Calculated properties

[r2SCAN+rVV10] C12H13N5O2S (P-1): energy above hull = 192 meV/atom, cohesive energy = 4.88 eV/atom, density = 1.50 g/cm³
[r2SCAN+rVV10] RbBePuSe3 (P21/m): hole mass (along b) = 1.5 m_e, hole mass (along [101]) = 12 m_e
[r2SCAN+rVV10] InS (C2/m): elastic constant (C44) = 18.2 GPa, elastic constant (C55) = 27.1 GPa, elastic constant (C66) = 27.3 GPa, elastic constant (C15) = -3.8 GPa, elastic constant (C25) = -11.5 GPa, elastic constant (C35) = 10.7 GPa
[GW (G0W0 from r2SCAN)] La6WO12 (R-3): theoretical least direct gap = 5.06 eV, quasiparticle weight at valence top = 0.76, quasiparticle weight at conduction bottom = 0.78, theoretical band gap with spin-orbit coupling = 4.95 eV, theoretical least direct gap with spin-orbit coupling = 4.95 eV
[DFT-r2SCAN] LaY3S4 (Pm-3m): elastic constant (C11) = 228 GPa, elastic constant (C12) = 27.9 GPa, elastic constant (C44) = 24.4 GPa
[r2SCAN+rVV10] Ba5Sb2OS (P4/mmm): elastic constant (C11) = 75.0 GPa, elastic constant (C12) = 20.1 GPa, elastic constant (C13) = 21.5 GPa, elastic constant (C33) = 76.6 GPa, elastic constant (C44) = 19.2 GPa, elastic constant (C66) = 23.3 GPa
[DFT-r2SCAN] Mn6GeSi (P4/mmm): absorption of a small sphere in water (400 to 700 nm) = 12 μm²/μm³, absorption of a small sphere in water (700 to 1350 nm) = 4.3 μm²/μm³
[DFT-r2SCAN] Sc4Ru2ZnSn (R-3m): interband ε2 (3 eV) = 15, interband ε2 (5 eV) = 9.1